DFT results

With AFQMC on cohesion (against r²SCAN), we obtain for chalcopyrite ZnSnP2 [I-42d] a correction by AFQMC to the cohesive energy of 0.07 eV per atom. With AFQMC on cohesion (against r²SCAN), we obtain for Ag₂BeSiSe₄ [I4̄] a correction by AFQMC to the cohesive energy of 0.05 eV per atom. Calculations on CsHPO₃F [P1̄] with AFQMC on cohesion (against r²SCAN) yield a correction by AFQMC to the cohesive energy of -0.01 eV per atom. Calculations on Cs₂LiSb [Cmcm] with AFQMC on cohesion (against r²SCAN+rVV10) yield a correction by AFQMC to the cohesive energy of -0.06 eV per atom. With AFQMC on cohesion (against r²SCAN), we obtain for MgAl2GeN4 [Pmn21] a correction by AFQMC to the cohesive energy of 0.04 eV per atom. With AFQMC on cohesion (against r²SCAN+rVV10), we obtain for GeS₂-II a correction by AFQMC to the cohesive energy of -0.02 eV per atom. Calculations on Mg₃BN₃ [P6₃/mmc] with AFQMC on cohesion (against r²SCAN+rVV10) yield a correction by AFQMC to the cohesive energy of -0.21 eV per atom. With AFQMC on cohesion (against r²SCAN), we obtain for Sc₂OS₂ [C2/m] a correction by AFQMC to the cohesive energy of -0.06 eV per atom. With AFQMC on cohesion (against r²SCAN+rVV10), we obtain for K₂MgBr₄ [Cmmm] a correction by AFQMC to the cohesive energy of -0.04 eV per atom. Calculations on AgCuCdSiS4 [I-4] with AFQMC on cohesion (against r²SCAN) yield a correction by AFQMC to the cohesive energy of 0.04 eV per atom. With AFQMC on cohesion (against r²SCAN+rVV10), we obtain for Ruddlesden-Popper Sr2ZrO4 [I4/mmm] a correction by AFQMC to the cohesive energy of -0.18 eV per atom. With AFQMC on cohesion (against r²SCAN), we obtain for Rb₂KSbF₆ [Fm3̄m] a correction by AFQMC to the cohesive energy of 0.01 eV per atom. Calculations on cubic Ca₃AsN with AFQMC on cohesion (against r²SCAN) yield a correction by AFQMC to the cohesive energy of -0.25 eV per atom. With AFQMC on cohesion (against r²SCAN), we obtain for Li2CaGeO4 [I-42m] a correction by AFQMC to the cohesive energy of 0.00 eV per atom. With AFQMC on cohesion (against r²SCAN+rVV10), we obtain for NaAlTe₂ [I4/mcm] a correction by AFQMC to the cohesive energy of -0.08 eV per atom. Calculations on BaBe₃O₄ [P6̄2c] with AFQMC on cohesion (against r²SCAN) yield a correction by AFQMC to the cohesive energy of -0.11 eV per atom. With AFQMC on cohesion (against r²SCAN), we obtain for SrCa₂P₂ [P3̄m1] a correction by AFQMC to the cohesive energy of -0.16 eV per atom. Calculations on BaBi₂O₆ [P3̄1m] with AFQMC on cohesion (against r²SCAN) yield a correction by AFQMC to the cohesive energy of -0.05 eV per atom. With AFQMC on cohesion (against r²SCAN+rVV10), we obtain for SbSiSe [C2/m] a correction by AFQMC to the cohesive energy of -0.01 eV per atom. Calculations on Tl₂TeBr₄ [I4/mmm] with AFQMC on cohesion (against r²SCAN+rVV10) yield a correction by AFQMC to the cohesive energy of -0.03 eV per atom. Calculations on Ba₂Zn(PO₄)₂ [C2/m] with AFQMC on cohesion (against r²SCAN) yield a correction by AFQMC to the cohesive energy of -0.05 eV per atom.